First-principles data

| Compound | Symmetry | Theory | Absolute value of the spin moment μS at the Ni site (SOC included) [Bohr magnetons] |
|---|---|---|---|
| PtNiBi2O6 | R3, no. 146 | r2SCAN+U | 1.67 |